With DFT-PBEsol, we obtain for rock-salt magnesium monoxide (110) (9.0 Å film) (remark: doubtful: it includes the strain energy of another functional's geometry) a specific surface energy of 2.28 J m-2. As measured, MgO (Fm-3m) has a surface energy of 1.2 J/m² (single crystal, solid-vapour).

With r²SCAN+D3(BJ)-ATM+SOC, we obtain for a neutral W vacancy (site 2 of 7) in TaW7N8 (Pm) (32-atom cell, from the pure elements) (remark: doubtful: it includes the strain energy of another functional's geometry) a formation energy E_f of -2.64 eV.

With PBE+D3(BJ), we obtain for an isolated sheet of AgP2VSe6 (C2) (2 layers) an electron affinity (EA) of 4.79 eV.

Calculations on rock-salt calcium monoselenide with HSE06@PBE yield a calculated band gap of 3.05 eV. In the lab, it shows a band gap of 3.85 eV (NaCl structure, 2 K, indirect, X-Gamma).

Calculations on neutral Al_{Y} in AlGaNi8Y2 (Cmmm) (36-atom cell, from the pure elements) with DFT (r2SCAN) (remark: doubtful: it includes the strain energy of another functional's geometry) yield a formation energy E_f of 1.68 eV.

Calculations on Sn2NiPd (Pmn2_1) with PET-OMat-S (machine-learned potential) yield a volume per atom of 18.5 A^3/atom.

Calculations on CoMoTi (010) (Ima2) (8.8 Å film) with DFT (LDA) (remark: doubtful: it includes the strain energy of another functional's geometry) yield a specific surface energy of 3.22 J m-2.

Calculations on CrCS (100) (Pmn2_1) (5.8 Å film) with DFT-PBEsol (remark: doubtful: the cells may differ in a second way, such as a distortion that only some of them made, so their differences needn't come from the stated change) yield a near-Fermi-level density of states (DOS, window half-width ≈ 0.2 eV) of 0.321 states/eV per atom, a spin polarization around the Fermi energy of 44.67 % and a maximum spin magnetic moment on a single atom of 1.409 μB.

With DFT (LDA), we obtain for bcc elemental tantalum (110) (9.3 Å film) (remark: doubtful: it includes the strain energy of another functional's geometry) a specific surface energy of 2.64 J m-2. Measurements on Ta (bcc, Im-3m) find a mean surface energy of 2.8 J/m².

Calculations on In2NSb (11-20) (R3m) (5.8 Å film) with DFT-PBE yield a WF of 4.40 eV.

Calculations on C11b AlCr2 (110) (6.2 Å film) with DFT (LDA) (remark: doubtful: it includes the strain energy of another functional's geometry) yield a specific surface energy of 2.69 J m-2.

Calculations on As_{Se} in GeSb2SeTe3 (R3m) (under -1.5% of biaxial strain in the (0001) plane (on the ordered crystal's own axes), 1 in 4) with MACE-MPA-0 (machine-learned potential) (remark: doubtful: it includes the strain energy of another functional's geometry) yield a substitutional energy of 0.62 eV.

With LAK, we obtain for Cr3Ge2 (P-6m2) a near-Fermi-level density of states (DOS, window half-width ≈ 0.4 eV) of 0.670 states/eV per atom.

Calculations on the (110) surface of ZnCdO2 (P4/mmm) (6.8 Å film) with DFT (r2SCAN) yield a calculated band gap of 0.32 eV.

With DFT (LDA), we obtain for alpha-cobalt metal (0001) (P6_3/mmc) (7.9 Å film) (remark: doubtful: it includes the strain energy of another functional's geometry) a specific surface energy of 3.49 J m-2. Experimentally, Co (β (HCP), P63/mmc) has a mean surface energy of 2.1 J/m².

Calculations on an isolated sheet of Ni3CuI8 (C2/m) (2 layers) with r²SCAN+rVV10 yield a near-Fermi-level density of states (DOS, window half-width ≈ 0.2 eV) of 0.437 states/eV per atom, a spin polarization around the Fermi energy of 0.78 % and a maximum spin magnetic moment on a single atom of 1.344 μB.